First-principles data

Task: estimate the r2SCAN+rVV10 result for La₆CoTe₂ (P6̄2m, no. 189).
Answer: total spin magnetization with SOC 0.23 μB per formula unit

Q: What does r2SCAN+rVV10 give for AgMnTe₃ (C2/c, no. 15)?
A: The total spin magnetization with SOC is 3.85 μB per formula unit.

Q: What does r2SCAN meta-GGA give for Hf3TaMn4 (P4/mmm)?
A: The total spin magnetization with SOC is 5.24 μB per formula unit.

Task: estimate the r2SCAN meta-GGA result for Na₅PoO₆ (C2/m, no. 12).
Answer: total spin magnetization with SOC 1.00 μB per formula unit